Calculations on Si–N bond cleavage in Si(NHSiH3)(OH)2-NHSiH3 (silicon nitride cluster model) via acid hydrolysis with aqueous H3O⁺ (plus 3 explicit H2O, etchant conc. 1 M, proceeding associatively) with PBE0-D3(BJ)/SMD//B3LYP-D4 (remark: this method missed its lab check; in ωB97M-V/SMD it lies below a neighboring minimum, so is no barrier from that side) yield a ΔG(separated reactants → TS2) at 25 °C (H transfer) of 28.4 kJ/mol. With PBE0-D3(BJ)/SMD//B3LYP-D4, we obtain for aqueous-phase rupture of the Ge–N linkage in GeF3-NHGe(OH)3, a molecular model of surface-oxidised germanium nitride, by H2O2 whose O–O bond stays unbroken (plus 3 explicit H2O, etchant conc. 1 M, proceeding associatively) (remark: this method missed its lab check; in ωB97M-V/SMD it lies below a neighboring minimum, so is no barrier from that side) a ΔG(separated reactants → TS2) at 25 °C (H transfer) of -5.8 kJ/mol and a ΔG (separated reactants → TS5, H transfer, T = 25 °C) of -43.2 kJ/mol. Calculations on the aqueous cleavage of the Si-N bond of SiF3-N(CH3)SiH3 (a cluster model of SiCN) by HF with H3O⁺ (3 further explicit waters, etchant at 1 mol/L, its parts already together, associative path) with ωB97M-V/C-PCM//B3LYP-D4 (remark: this method missed its lab check; in ωB97M-V/SMD it lies below a neighboring minimum, so is no barrier from that side) yield a ΔG(separated reactants → TS2) at 25 °C (H transfer) of 50.0 kJ/mol. Calculations on the aqueous cleavage of the Si-O bond of Si(OSiH3)2(CH3)-OSiH3 (a cluster model of a low-k organosilicate) by HF with H3O⁺ (3 further explicit waters, etchant at 1 mol/L, its parts already together, associative path) with LC-ωPBE-D3(BJ)/SMD//B3LYP-D4 (remark: this method missed its lab check; in ωB97M-V/SMD it lies below a neighboring minimum, so is no barrier from that side) yield a ΔG(separated reactants → TS2) at 25 °C (H transfer) of 80.2 kJ/mol and a Gibbs free energy change from the isolated reactants to transition state 3 (silicon–oxygen bond scission) at 25 °C of 63.5 kJ/mol. With ωB97M-V/C-PCM//B3LYP-D4, we obtain for Si-O bond breaking by H2O in the water-solvated SiF3-OSiH3 cluster model of SiO2 (in neat water with 4 additional explicit waters, associative route) (remark: this method missed its lab check; in ωB97M-V/SMD it lies below a neighboring minimum, so is no barrier from that side) a ΔG(separated reactants → TS2) at 25 °C (H transfer) of 22.5 kJ/mol. Calculations on the aqueous cleavage of the Ge-O bond of Ge(GeH3)3-OGeH3 (a cluster model of germanium's native oxide) by HF with H3O⁺ (associative route in 1 M pre-associated etchant with 3 extra explicit solvent waters) with r2SCAN-D4/SMD//B3LYP-D4 (remark: this method missed its lab check; no saddle was found, so a constrained structure stands in for it) yield a Gibbs energy at 25 °C of the second transition state, where the germanium–oxygen bond breaks, referenced to infinitely separated reactants of 12.8 kJ/mol. Calculations on the reaction Sn(CH3)2(OH)-OSn(OH)2CH3 + H3PO4 (aqueous Sn–O cleavage, tin-oxo resist cluster model) (plus 3 explicit H2O, etchant conc. 1 M, route beginning with attachment of the incoming group to the metal) with ωB97M-V/C-PCM//B3LYP-D4 (remark: this method missed its lab check; no saddle was found, so a constrained structure stands in for it; includes the metal's uptake of water; the metal may hold too few waters; forms with a further bridge, which can be much lower, were left out) yield a Gibbs energy at 25 °C of the second transition state, where the tin–oxygen bond breaks, referenced to infinitely separated reactants of -7.8 kJ/mol. Calculations on H3PO4-mediated Si–N bond hydrolysis in Si(OH)3–N(CH3)SiH3 (SiCN cluster model) in water (plus 3 explicit H2O, etchant conc. 1 M, proceeding associatively) with PBE0-D3(BJ)/SMD//B3LYP-D4 (remark: this method missed its lab check; in ωB97M-V/SMD it lies below a neighboring minimum, so is no barrier from that side) yield a ΔG(separated reactants → TS2) at 25 °C (H transfer) of 12.3 kJ/mol and a Gibbs free energy change from the isolated reactants to transition state 3 (silicon–nitrogen bond scission) at 25 °C of 20.3 kJ/mol.